First-principles data

Ba8Cu3In4N5 (space group Immm) / r2SCAN+rVV10 / average Bader charge of Ba: 1.24 e / average Bader charge of Cu: 0.17 e / average Bader charge of In: -0.56 e / average Bader charge of N: -1.64 e